Calculated properties

Zn5 cluster adsorbed on graphene, lowest heaped or upright form / r2SCAN+rVV10 / shortest intracluster Zn–Zn distance: 2.56 Å / nearest-neighbour distance to surface C: 3.42 Å / Σq_Bader over the cluster atoms: 0.07 e / net spin magnetization of the cluster by Hirshfeld partitioning: 0.0 μ_B / cluster–support adhesion energy, E_adh (gas-phase cluster fixed in the adsorbed geometry as reference, positive for binding): 0.58 eV
2-atom Zn cluster on bare β-Mo2N(001), lowest flat-lying form / GGA-PBEsol / shortest intracluster Zn–Zn distance: 2.72 Å / nearest-neighbour distance to surface N: 2.09 Å / Σq_Bader over the cluster atoms: -0.06 e / net spin magnetization of the cluster by Hirshfeld partitioning: 0.0 μ_B / cluster–support adhesion energy, E_adh (gas-phase cluster fixed in the adsorbed geometry as reference, positive for binding): 2.92 eV